Computed values

| Compound | Space group | Case | Functional | Remark | Result |
|---|---|---|---|---|---|
| TaZrMo4 | F-43m | - | HSE | without LO-TO splitting | maximum zone-center phonon frequency (no LO-TO splitting) 354 cm-1 |
| lanthanum lithium oxide LaLiO₂ | P6₃/mmc | - | WC | - | formation energy -2.9 eV atom⁻¹ |
| HfCoZn intermetallic | Cmcm | under uniaxial strain of +1.5% in the [100] direction | rMS-RPBEl | - | calculated energy band gap 0.0 eV |
| H₄KNS₄W | I4̄ | - | optPBE-vdW | - | stiffness matrix element C33 27.03 GPa; stiffness matrix element C44 2.60 GPa; Hill-averaged Poisson ratio 0.378 |
| FeCoAl₂ intermetallic | Fm3̄m | under an applied pressure of 5 GPa | PET-OMAD-S (machine-learned potential) | - | V/N 11 Å^3/atom |
| LaNPtSi | P4/nmm | - | GGA-PBEsol | - | room-temperature resistivity 31 μΩ-cm |
| KVTe3 | C2221 | - | GGA-PBEsol | - | lowest q = 0 optical phonon frequency ν_opt (minus sign if imaginary) 28.03 cm-1 |
| Mg2AgAlSe4 | I-42m | +0.8% biaxial strain in the (001) plane | r²SCAN | - | lattice strain Δd/d0 of the (001) planes -1.197 % |
| TiGaAl intermetallic | P6̄m2 | - | r²SCAN | - | V/N 16 Å^3/atom |
| Al₃NP₂ | I4̄m2 | - | GGA-PBEsol | doubtful | static dielectric constant 13 |
| mercury phosphide HgP₂ | P3̄m1 | - | SOGGA | doubtful: it includes the strain energy of another functional's geometry | formation energy 0.1 eV atom⁻¹ |
| AgBSiO4 | I-4 | - | MACE-MPA-0 (machine-learned potential) | - | lowest q = 0 optical phonon frequency ν_opt (minus sign if imaginary) 95.17 cm-1 |
| ordered Ga₀.₂Al₀.₈N | Immm | under uniaxial strain of +1.5% in the [010] direction | r²SCAN | - | distance from Ga to its farthest first-shell neighbor 2.073 Å; mean transverse normal strain -0.421 % |
| HfPtPb | F-43m | on the lattice of HfNiPb | r2SCAN0 | - | calculated energy band gap 2.0 eV |
| Mg₂IrCu₃ intermetallic | R3̄m | - | r²SCAN | - | room-temperature resistivity 14 μΩ-cm |
| HfIrAg2 | P4/mmm | - | vdW-DF3-opt2 | - | formation energy -0.2 eV atom⁻¹ |